First-principles data

V₂S₅ in Pmmn, at 1.5 GPa / revPBE (remark: doubtful: it includes the strain energy of another functional's geometry) / enthalpy relative to the Cmmm structure -107.7 meV/atom
InNbO₄ in I4₁md, at 15 GPa / PBE (remark: doubtful: it includes the strain energy of another functional's geometry) / enthalpy relative to the Cmmm structure 20.60 meV/atom